Simulation summary

When Ti4CuTe8 (F-43m) is calculated with mBEEF (remark: doubtful: it includes the strain energy of another functional's geometry), the heat of formation is -0.67 eV atom⁻¹.
We ran MACE-MPA-0 (machine-learned potential) on UPd2Al3 (P6/mmm, No. 191) (remark: not the ground state) and found that its heat of formation is -0.57 eV atom⁻¹.
We ran revTPSS on InGa4N2As3 (R3m) (remark: doubtful: it includes the strain energy of another functional's geometry) and found that its heat of formation is 0.03 eV atom⁻¹.
When Mg2Zn5S7 (R3m, No. 160) is calculated with MS1 (remark: doubtful: it includes the strain energy of another functional's geometry), the heat of formation is -1.01 eV atom⁻¹.
We ran HSE06 on ordered Ir3In0.5Al0.5 (P4/mmm, No. 123) and found that its heat of formation is -0.17 eV atom⁻¹.
When Mo2TiS2Se4 (P-3m1, No. 164) is calculated with rev-vdW-DF2, the heat of formation is -0.80 eV atom⁻¹.
We ran PBEsol on HfCrCN (P3m1) (remark: not the ground state) and found that its heat of formation is -0.42 eV atom⁻¹.
We ran RPA@PBEsol on TiFeGa (I4mm, No. 107) (remark: doubtful: it includes the strain energy of another functional's geometry) and found that its heat of formation is -0.35 eV atom⁻¹.
When AgBiSiSe4 (P1) is calculated with r2SCAN, the heat of formation is -0.34 eV atom⁻¹.
We ran HSE06 on IrZn7 (Fm-3m, No. 225) and found that its heat of formation is -0.13 eV atom⁻¹.
We ran r2SCAN-L on MnNiSn (P63/mmc) (remark: doubtful: it includes the strain energy of another functional's geometry) and found that its heat of formation is -0.11 eV atom⁻¹.
When Mg2AsBiO6 (R3, No. 146) is calculated with r2SCAN, the heat of formation is -2.00 eV atom⁻¹.
When OsIn3 (P42/mnm) is calculated with HSE06, the heat of formation is -0.09 eV atom⁻¹.
When LaGeTeO6 (P312, No. 149) is calculated with MACE-MPA-0 (machine-learned potential), the heat of formation is -2.08 eV atom⁻¹.
We ran rev-vdW-DF2 on V2AgTe4 (P3m1, No. 156) and found that its heat of formation is -0.19 eV atom⁻¹.
We ran LDA on ordered Mg0.5Hg0.5Te (Amm2, No. 38) and found that its heat of formation is -0.47 eV atom⁻¹.